First-principles data

compound, system, theory, remark, result
"TiN(111) ending in a complete oxygen layer at the would-be nitrogen sites, with every third O atom bonded to H", "reaction O-H* + Hf(MeCp)2Me2 → O-Hf(MeCp)2Me* + CH4 (Hf(MeCp)2Me2 = dimethylbis(methylcyclopentadienyl)hafnium), 1.62 nm² periodic slab model", r2SCAN+rVV10, this method missed its lab check on barriers; a higher saddle may lie on the way, reaction barrier from the adsorbed state 0.73 eV; ΔE‡ relative to the separated reactants -0.36 eV
amorphous HfO2 with 6.7 OH per nm², "reaction C4H11O3Si* + H* → C4H10 + H2O3Si* at a full inhibitor layer of butyltrihydroxysilane (bound by Si(nBu)(OH)3 + OH* → SiC4H11O3* + H2O; 4.2 per nm²), 1.19 nm² cell", rev-vdW-DF2//r2SCAN+rVV10, r2SCAN+rVV10 missed its lab check on layers' densities and losses; a higher saddle may lie on the way; one patch of a glass that a learned potential made; other bonds change too, activation energy (E_act) 2.73 eV
bare Cu(111), "reaction [C4H9S]* + Cu(hfac)2 → hfac* + [C4H9S]Cu(hfac) (Cu(hfac)2 = bis(hexafluoroacetylacetonato)copper) at a full inhibitor layer of butanethiol (bound by BuSH → C4H9S* + ½ H2; 6.1 per nm²), less one molecule per cell,, 1.48 nm² cell", r2SCAN+rVV10, "not checked against measurements; a surface atom is drawn up, over an unknown barrier; from a constrained structure, not a true saddle; the adsorbed precursor is ionized, so this holds only at about one per cell", reaction barrier from the adsorbed state 2.47 eV
"Si(100)-(2×1):NH2,H (one pair per dimer, NH2 confined to one side of the dimer row)", "reaction N-H* + Hf(NEtMe)4 → N-Hf(NEtMe)3* + HNEtMe (Hf(NEtMe)4 = tetrakis(ethylmethylamido)hafnium), 1.18 nm² periodic slab model", rev-vdW-DF2//r2SCAN+rVV10, r2SCAN+rVV10 missed its lab check on barriers; crowded by its periodic images, reaction barrier from the adsorbed state 0.32 eV; ΔE‡ relative to the separated reactants -0.53 eV
"methylated amorphous SiO2 (a model of SiOCH), with 2.8 Si-CH3 and 1.4 OH per nm²", "reaction CCTBA → Co2(CO)5(C6H10)* + CO (CCTBA = dicobalt hexacarbonyl tert-butylacetylene), 1.45 nm² cell", optB88-vdW//r2SCAN+rVV10, "r2SCAN+rVV10 missed its lab check on barriers; from a constrained structure, not a true saddle; one patch of a glass that a learned potential made; the slab may have a lower form", reaction barrier from the adsorbed state 1.44 eV; ΔE‡ relative to the separated reactants 0.47 eV
clean ruthenium (0001) surface, "reaction C2H5S* → C2H5* + S* at a full inhibitor layer of diethyl sulfide (bound by Et2S → C2H5S* + C2H5*; 2.5 per nm²), 1.57 nm² periodic slab model", r2SCAN+rVV10, this method missed its lab check on layers' densities and losses, activation energy (E_act) 0.63 eV
"amorphous Ta2O5 with 4.7 OH per nm², carrying the product of O-H* + Mo(NtBu)2(NMe2)2 → O-Mo(NtBu)2(NMe2)* + HNMe2", "reaction Mo(NtBu)2(NMe2)* + H2 → MoH(NtBu)(NHtBu)(NMe2)*, 1.27 nm² cell", r2SCAN+rVV10, not checked against measurements; one patch of a glass that a learned potential made; the reference surface relaxed to a lower form; the slab has a lower form, "reaction barrier from the adsorbed state 1.43 eV; ΔE‡ relative to the separated reactants 1.37 eV; reaction energy before product desorption, relative to the separated reactants -0.14 eV"
bare W(110), "reaction C8H18O3P* + H2O → OctPO3H2 + OH* at a full inhibitor layer of octylphosphonic acid (bound by OctPO3H2 → PC8H18O3* + ½ H2; 5.4 per nm²), 1.48 nm² cell", r2SCAN+rVV10, this method missed its lab check on layers' densities and losses, "reaction barrier from the adsorbed state 0.64 eV; ΔE‡ relative to the separated reactants 0.02 eV; reaction energy before product desorption, relative to the separated reactants -0.08 eV; reaction energy from the separated reactants to the separated products 2.32 eV; desorption energy E_des of the gas-phase product 2.40 eV"
"hydroxylated monoclinic ZrO2(-111), with 4.5 bridging OH per nm², carrying the product of O-H* + MoO2(acac)2 → O-MoO2(acac)* + Hacac", "reaction MoO2(acac)* + H2 → MoHO(OH)(acac)*, 1.33 nm² periodic slab model", HSE06-D3(BJ)//r2SCAN+rVV10, not checked against measurements, "reaction barrier from the adsorbed state 1.48 eV; ΔE‡ relative to the separated reactants 1.29 eV; reaction energy before product desorption, relative to the separated reactants 0.28 eV"
amorphous Si3N4 slab terminated by F (4.3 per nm²) and NH (4.3 per nm²), "reaction Hf(MeCp)2Me(OMe) → Hf(MeCp)2(OMe)* + Me* (opening one of the surface's Si-N bonds; Hf(MeCp)2Me(OMe) = methoxo(methyl)bis(methylcyclopentadienyl)hafnium), 1.16 nm² periodic slab model", ωB97M-V//r2SCAN+rVV10, r2SCAN+rVV10 missed its lab check on barriers; its edge-sharing tetrahedra may be unusually reactive; one patch of a glass that a learned potential made; the saddle may be that of another motion; the slab has a lower form, reaction barrier from the adsorbed state 1.33 eV; ΔE‡ relative to the separated reactants 0.17 eV
bare amorphous Al2O3 surface, "reaction Ru(tmm)(CO)3 → RuC7H6O3* (in which its C bonds to the surface's O; Ru(tmm)(CO)3 = tricarbonyl(trimethylenemethane)ruthenium), 1.11 nm² periodic slab model", rev-vdW-DF2//r2SCAN+rVV10, r2SCAN+rVV10 missed its lab check on barriers; one patch of a glass that a learned potential made; the adsorbed molecule has a nearly broken bond, reaction barrier from the adsorbed state 0.66 eV
"amorphous WO3 with 4.1 OH per nm² (a model of tungsten's native oxide), carrying the product of MoO2(acac)2 → MoO2(acac)* + acac*", "reaction MoO2(acac)* + H2 → MoHO2* + Hacac, 1.46 nm² periodic slab model", HSE06-D3(BJ)//r2SCAN+rVV10, not checked against measurements; one patch of a glass that a learned potential made; the precursor's own reaction is doubtful, "reaction barrier from the adsorbed state 1.08 eV; ΔE‡ relative to the separated reactants 0.99 eV; reaction energy before product desorption, relative to the separated reactants 0.76 eV"